Computed values

Calculations on an O atom (bonded to 2 In, 1 Ga and 1 Zn; 2.60 Å from the defect) at an O vacancy (charge +2; the missing O was bonded to 2 In and 2 Zn; nearest metals In at 2.4 Å, Zn at 2.4 Å, Zn at 2.5 Å, In at 2.7 Å and Ga at 3.4 Å) in amorphous InGaZnO4 of low density (5.24 g/cm³) with HSE06 on r2SCAN geometries (remark: such values missed their lab check; a learned potential made the glass) yield a ¹⁷O NMR quadrupolar coupling parameter C_Q of -2.02 MHz.